DFT results

orthorhombic NaSnTeI (Pmm2)
functional: r2SCAN+rVV10
density ρ: 5.05 g/cm³
E_hull (compound itself excluded from the hull): 17 meV atom⁻¹
cohesive energy per atom: 3.00 eV per atom